Computed values

NH2- and NH-covered beta-phase Si3N4(0001) (6.0 and 6.0 per nm², respectively), C atom (in CH5AlN; bonded to 3 H and Al) of the adsorbed product of the step N-AlMe2* + NH3 → N-AlMe(NH2)* + CH4 (earlier: AlMe3 monomer binds at N-H and loses Me as CH4), θ = 0.67 nm⁻²
functional: HSE06 ΔSCF on r²SCAN+rVV10 geometries
remark: not checked against measurements; the product may have lower forms
C 1s core-electron binding energy shift (ΔCEBE) relative to C attached to 3 H and Al in an isolated Al(CH3)3 molecule: -2.07 eV

Cu [Fm-3m], P trapped at a vacancy, vacancies in equilibrium, under 1 bar of P2, if no compound forms
functional: RPBE on rescaled r²SCAN geometries
remark: not checked against measurements; beyond the dilute limit, so only a formal value
log10 of the phosphorus solubility (atoms per host atom) at 100 °C: 1.2
log10 of the phosphorus solubility (atoms per host atom) at 400 °C: -1.1

reaction RhCp(CO)2(g) + 3/2 SiH2Cl2(g) → RhSi(s) + CpH(g) + 1/2 SiCl2(g) + 2 CO(g) + 2 HCl(g)
functional: ωB97M(2) with measured sublimation enthalpies and rev-vdW-DF2's formation energy of the solid
remark: the same calculation in ωB97M-V missed its lab check
ΔHr at 298 K: 1.57 eV

gaseous BaF⁺, singlet, cation of: barium monofluoride
functional: ωB97X-D3(BJ)
Ba–F interatomic distance: 2.085 angstrom

amorphous In-Zn oxide (In:Zn = 1:3), O atom (bonded to 4 Zn; 3.95 Å from the defect) at interstitial H (charge +1; as a hydroxyl; nearest metals Zn at 2.4 Å, Zn at 2.5 Å, Zn at 2.6 Å, In at 2.7 Å and Zn at 2.8 Å)
functional: r²SCAN
remark: such values missed their lab check; a learned potential made the glass; includes a lasting rearrangement of the glass
C_Q (e²qQ/h) of ¹⁷O: -2.80 MHz
asymmetry parameter η of the electric field gradient tensor: 0.88

defect complex of an oxygen vacancy and an added nitrogen atom near the a-HfO2/a-In3GaZn2O8 heterointerface, at a depth of 0.0 Å in amorphous HfO2 from interface 2
functional: TASK
remark: one site in one model; shallow levels aren't counted; includes a wider rearrangement of the stack
q(EF = E_VBM), a-In3GaZn2O8: 4 e
stable defect charge for the Fermi level at the bottom of the conduction band of amorphous In3GaZn2O8: -1 e

gas-phase reaction Sn(OiPr)2 → SnH(OiPr) + Me2CO
functional: transition-state theory on CCSD(T)//PBE0-D3(BJ)
remark: not checked against measurements; the saddle lies below the separated products
common logarithm of the unimolecular rate coefficient in the high-pressure limit (s⁻¹), 200 °C: 0.1
common logarithm of the unimolecular rate coefficient in the high-pressure limit (s⁻¹), 300 °C: 2.5
common logarithm of the unimolecular rate coefficient in the high-pressure limit (s⁻¹), 400 °C: 4.1

a-HfO2 slab with 6.7 surface OH per nm², HfI4 adsorbed on a full inhibitor layer of bis(dimethylamino)dimethylsilane (bound by SiMe2(NMe2)2 + H* → SiC4H12N* + C2H7N; 1.7 per nm²), less one molecule per cell,, 1.19 nm² surface unit cell, gas-phase pressure of 10 Pa
functional: transition-state theory on ωB97M-V//r²SCAN+rVV10
remark: not checked against measurements; one patch of a glass that a learned potential made; with estimated vibrations
log10 θ_mol,eq (fractional, non-reactive) at 250 °C: -0.8

CsCl-type RuSi(110) slab with one F-for-Ru substitution 0.2 Å below its Ru/Si-terminated surface, F moves off-site on relaxation
functional: RPBE on rescaled rev-vdW-DF2 geometries
remark: the same calculation in rev-vdW-DF2 missed its lab check on pure metals
substitution energy ΔE_sub (F source: HF gas minus 0.5 H2, Ru sink: solid Ru): 0.84 eV
segregation energy relative to the equivalent site 4.2 Å below the surface (negative if this site is favored): -3.59 eV

gaseous VS2, name: vanadium disulfide
functional: ωB97M-V without VV10//ωB97X-D3(BJ)
magnitude of the dipole moment: 4.76 D

W(110) (clean surface), ordered monolayer of the phosphonic acid C4H11O3P (R-PO(OH)2 → RPO3* + H2, R = butyl)
functional: r²SCAN+rVV10 on rev-vdW-DF2 geometries
remark: this kind of calculation missed its lab check
surface density that minimises the energy per adsorbed molecule (3.54, 4.04 and 4.72 compared): 4.72 molecules/nm²

gas-phase reaction MoCpEt(CO)3 → MoEt(CO)3 + Cp
functional: PBE0-D3(BJ)
remark: not checked against measurements
reaction enthalpy for bond cleavage at 298 K: 366.9 kJ mol⁻¹
entropy of reaction, ΔS_rxn (T = 298 K, P = 1 bar): 220 J/(mol K)

Si0.75Ge0.25(001)-(2×1) at the Si in-plane lattice parameter (ε = −1.0%), otherwise clean, reaction H* + H* → H2(g) (recombinative desorption) at the two atoms of one dimer (Si-H and Si-H), slab model with a 2.36 nm² lateral cell
functional: transition-state theory on r²SCAN+rVV10
remark: this method missed its lab check on barriers; one random arrangement of the alloy
log10(k/s⁻¹) at 400 °C: -4.4
log10(k/s⁻¹) at 600 °C: -0.3
log10(k/s⁻¹) at 800 °C: 2.3
log10(k/s⁻¹) at 1000 °C: 4.1

β-Ga2O3 [C2/m], Si on Ga's site, tetrahedral Ga site, charge +1, no free-carrier scattering, 1e20 defects/cm³, averaged over directions
functional: PBEsol (partly with r²SCAN force constants) + T-matrix and Boltzmann transport
remark: the same calculation in r2SCAN missed its lab check on dopants that give free carriers; the defect's scattering is probably a little low
300 K lattice thermal conductivity with phonon MFPs boundary-limited to 20 nm: 5.26 W/(m K)
300 K lattice thermal conductivity with phonon MFPs boundary-limited to 100 nm: 8.38 W/(m K)
300 K lattice thermal conductivity with phonon MFPs boundary-limited to 1000 nm: 12.6 W/(m K)

wurtzite GaN [P63mc], Si on N's site, charge -1, atom: N with 4 Ga at 1.91 to 1.97 Å, 3.3 Å from the defect
functional: PBEsol ΔSCF on r²SCAN geometries
remark: such values missed their lab check
N 1s core-level shift relative to the perfect crystal: -0.55 eV

methylated amorphous SiO2 (a model of SiOCH), with 2.8 Si-CH3 and 1.4 OH per nm², carrying the product of O-H* + Ru(EtCp)2 → O-Ru(EtCp)* + EtCpH, reaction Ru(EtCp)* + H2 → RuH* + EtCpH, 1.45 nm² of surface per supercell
functional: HSE06-D3(BJ)//r²SCAN+rVV10
remark: not checked against measurements; a lower path may exist; a spin crossing wasn't calculated; one patch of a glass that a learned potential made; the precursor's own reaction is doubtful; the slab may have a lower form
ETS − EIS, with the adsorbed state as initial state (IS): 1.90 eV
energy of the transition state with respect to the separated reactants: 1.37 eV

bare Ru(0001), tetraisopropoxohafnium adsorbed on a full inhibitor layer of aniline (bound by aniline → C6H6N* + ½ H2; 1.9 per nm²), 1.57 nm² cell, gas at 10 Pa
functional: transition-state theory on r²SCAN+rVV10
remark: not checked against measurements; with estimated vibrations
log10 θ_mol,eq (fractional, non-reactive) at 250 °C: 0.0

H/Si0.5Ge0.5(100)-(2×1) (two H per dimer, one on each atom), reaction Ge2H6 → GeH3* + GeH3* (opening one of the surface's Si-Ge bonds), 1.22 nm² of surface per supercell
functional: optB88-vdW//r²SCAN+rVV10
remark: r2SCAN+rVV10 missed its lab check on barriers; a lower path may exist; one random arrangement of the alloy
ETS − EIS, with the adsorbed state as initial state (IS): 2.29 eV
energy of the transition state with respect to the separated reactants: 1.83 eV

gaseous CHCl2Br⁺, doublet, cation of: bromodichloromethane
functional: ωB97X-D3(BJ)
energy of zero-point vibrations: 0.527 eV
lowest normal-mode frequency (harmonic): 205 cm^-1
highest vibrational frequency in the harmonic approximation: 3204 cm^-1

Si DB backed by three O atoms near the Si0.75Ge0.25(110)/SiO2 interface, Si0.75Ge0.25 strained to Si, 4.3 Å into the amorphous SiO2 from interface 2, total charge 0, reaction: Si• + NH3 → Si-NH2 + H
functional: LC-ωPBE
remark: one path at one site in one model; the bonds that change differ from those named; an end point may not be fully relaxed; the products have a lower arrangement; not checked against measurements
activation energy of the reverse reaction: 0.52 eV

perovskite SrTiO3 supercell of 4 formula units with 2 Sr replaced by Na and 1 O removed, lowest-energy configuration found, relaxed to zero stress, space group Cm
functional: r²SCAN+rVV10
remark: not checked against measurements
effective coordination number of Sr: 8.6
maximum Sr displacement from the ideal position: 0.24 angstrom
⟨Ti–X⟩ bond length: 1.885 angstrom
minimum bond length around Ti: 1.758 angstrom
effective coordination number of Ti: 4.6
maximum Ti displacement from the ideal position: 0.47 angstrom

gaseous Ga(SiH2CH3)(CH3)2
functional: ωB97X-D3(BJ)
permanent electric dipole moment (μ): 0.89 D

a-Ta2O5 slab with 4.7 surface OH per nm², tricarbonyl(trimethylenemethane)ruthenium adsorbed on a full inhibitor layer of acetylacetone (enol) (bound by Hacac + OH* → C5H7O2* + H2O; 3.1 per nm²), less one molecule per cell,, 1.27 nm² of surface per supercell
functional: transition-state theory on HSE06-D3(BJ)//r²SCAN+rVV10
remark: not checked against measurements; one patch of a glass that a learned potential made; the slab has a lower form; with estimated vibrations
Arrhenius activation energy of molecular desorption at 250 °C: 0.84 eV
log10 of the rate coefficient for molecular desorption in s⁻¹ at 150 °C: 7.5
log10 of the rate coefficient for molecular desorption in s⁻¹ at 250 °C: 9.5
log10 of the rate coefficient for molecular desorption in s⁻¹ at 350 °C: 10.8

4H-silicon carbide [P63mc], Cr_Si defect, 4H crystal, h site of the Si sublattice, uncharged defect, spin 2S = 2
functional: HSE06
remark: from a small supercell, whose images affect the defect strongly
nearest-neighbor Cr–C distance (3 C atoms): 1.93 angstrom
force constant k of the Cr–C stretch (3 nearest C atoms): 10.8 eV/Å²
d(Cr–C) for the 4th nearest C atom: 1.95 angstrom
Cr–C stretching force constant for the 4th nearest C atom: 10.5 eV/Å²

amorphous In-Ga-Zn oxide (In:Ga:Zn = 5:1:3), Zn atom (bonded to 5 O; to 4 O without the defect; 3.47 Å from the defect) at an O vacancy (charge 0; the missing O was bonded to 4 In; nearest metals In at 1.7 Å, In at 1.9 Å, In at 2.1 Å, In at 2.6 Å and Zn at 3.2 Å)
functional: r²SCAN
remark: such values missed their lab check; a learned potential made the glass; it may ionize in a larger cell
C_Q (e²qQ/h) of ⁶⁷Zn: 35.0 MHz
asymmetry parameter η of the electric field gradient tensor: 0.46

gas-phase ion-pair formation e⁻ + Ru(C6H6)(C4H6) → Ru(C6H6)⁻ + 1,3-C4H6⁺ + e⁻, ligand: butadiene
functional: ωB97M-V//ωB97X-D3(BJ)
remark: not checked against measurements
thermochemical threshold Eth(0 K): 11.85 eV

clean (001) surface of C54-TiSi2, tetrakis(dimethylamido)hafnium adsorbed on a full inhibitor layer of pyridine (bound by pyridine → C5H4N* + H*; 3.8 per nm²), less one molecule per cell,, 1.57 nm² surface unit cell, gas-phase pressure of 10 Pa
functional: transition-state theory on rev-vdW-DF2//r²SCAN+rVV10
remark: not checked against measurements; the slab has a lower form; with estimated vibrations
log10 θ_mol,eq (fractional, non-reactive) at 250 °C: -8.1

amorphous multicomponent oxide with In, Ga and Zn cations in a mole ratio of 2:1:2, O atom (neighbours Ga at 1.88 Å (which has 4 O), Ga at 1.89 Å (4 O), Zn at 1.99 Å (4 O)), quenched sample no. 1, free of defects, convolved with a 1 eV broadening function, energies calibrated on the observed peak of ZnO
functional: LAK with a full core hole on r²SCAN geometries
remark: such values missed their lab check; a learned potential made the glass
onset energy of the oxygen K-edge NEXAFS spectrum at the 0.25 Mb level: 532.79 eV
O K-edge absorption centroid position in the 528–548 eV window: 538.40 eV
energy of the 1st of 3 peaks in the oxygen K-edge X-ray absorption spectrum: 534.8 eV
O K-edge absorption peak energy (2nd of 3 peaks): 536.9 eV
photon energy at the 3rd of 3 O K-edge absorption maxima: 543.9 eV

reduced-density amorphous InGaZnO4 (ρ = 4.75 g cm⁻³), O atom (bonded to 1 In and 2 Ga; 3.92 Å from the defect) at an O vacancy holding one H (charge -1; as H on metal; the missing O was bonded to 2 In and 1 Zn; nearest metals In at 1.4 Å, In at 2.4 Å, Zn at 2.6 Å, Ga at 3.1 Å and In at 3.7 Å)
functional: r²SCAN
remark: such values missed their lab check; a learned potential made the glass; metals trap two of the electrons, and in HSE06 such forms are almost never as stable as charge +1
C_Q (e²qQ/h) of ¹⁷O: 5.47 MHz
asymmetry parameter η of the electric field gradient tensor: 0.56

amorphous Ga-Zn oxide (Ga:Zn = 5:1), O atom (bonded to 3 Ga at 1.83 to 1.95 Å), defect-free, quenched sample 2
functional: r²SCAN with semicore states
remark: such values missed their lab check; a learned potential made the glass
C_Q (e²qQ/h) of ¹⁷O: 4.42 MHz

(110)-oriented MgF2 surface, reaction Mg* + pyridine(g) → Mg(py)* (py = pyridine) at a top Mg atom (originally bonded to 5 F), periodic surface cell, 1.58 nm² in area
functional: rev-vdW-DF2//r²SCAN+rVV10
remark: not checked against measurements
reaction energy of the ligand's uptake: -1.36 eV

clean (100) surface of TiN, surface Ti atom (bonded to 5 N, and to Si of the adsorbate; level with the adsorbate-free surface's top heavy atom) beside intact adsorbed SiH2I2, θ = 0.86 nm⁻²
functional: PBEsol ΔSCF on r²SCAN+rVV10 geometries
remark: its lab check passed, but had no case like this; partly dissociated, with a bond stretched by over 18%; its calibration, in a metal, may not carry over
Ti 2p3/2 BE (vs. EF, one-point calibration to experiment): 454.80 eV